- AlN(10-10), with one F on each top Al and one H on each top N, after adsorbing 2.2 HF per nm², 0.93 nm² supercell: HSE06//r²SCAN+rVV10 (remark: a rebuilt layer, which a real surface needn't reach) change in vacuum level on surface modification, aligned to the potential in the slab interior -1.40 eV